CeCu2Ge2 [I4/mmm]
functional: MACE-MPA-0 (machine-learned potential)
volume: 17.7 Å³ per atom

hexagonal Hf3As2S3 (10-10) surface [P-62m, #189], 18.6 Å film
functional: DFT-PBE
surface energy: 1.33 J/m²

trigonal HfIn2MgO6 (11-20) surface [P-3m1, #164], 7.0 Å film
functional: DFT-PBEsol
surface energy: 0.86 J/m²

GeSSe [P3m1], sheet, 2 layers
functional: PBE+D3(BJ)
mean distance to the nearest neighbour: 2.478 Å
height between the outermost atoms: 8.752 Å
mean spacing of the layers: 5.845 Å

TiOBr [Pmmn]
functional: r2SCAN+rVV10
density of states within about 0.2 eV of the Fermi level: 0.537 states/eV per atom

rhombohedral NbTaLiNaO6 [R3, #146]
functional: hybrid DFT (HSE06)
remark: doubtful: it includes the strain energy of another functional's geometry
energy of mixing from NaLiNb2O6 and NaLiTa2O6 in the R3 structure: 2.260 meV/atom

monoclinic Al3In3AsSb5 [Pm, #6], neutral arsenic on the antimony site (site 4 of 5), 24-atom cell, from the pure elements
functional: WC
remark: doubtful: it includes the strain energy of another functional's geometry
defect formation energy: -0.40 eV

rhombohedral Al2NP [R3m, #160], neutral nitrogen monovacancy, 28-atom cell, from the pure elements
functional: vdW-DF-C09
remark: doubtful: it includes the strain energy of another functional's geometry
defect formation energy: 3.95 eV

monoclinic ordered W0.5Mo0.5Te2 [P21/m, #11], bismuth at the tellurium position (site 3 of 4), 1 in 16
functional: DFT-PBE
density of states within about 0.4 eV of the Fermi level: 0.364 states/eV per atom

Pb2SnSe3 [P-3m1], (11-20) surface, 4.3 Å film
functional: r2SCAN+rVV10
electron affinity: 3.25 eV

rhombohedral ordered In0.5Al0.5N [R3m, #160], neutral aluminum on the indium site, 28-atom cell, from the pure elements
functional: PET-OMat-S (machine-learned potential)
defect formation energy: -3.24 eV

titanium mononitride (TiN), (001) surface, 12.6 Å film
functional: DFT-PBE
remark: doubtful: it includes the strain energy of another functional's geometry
surface energy: 1.16 J/m²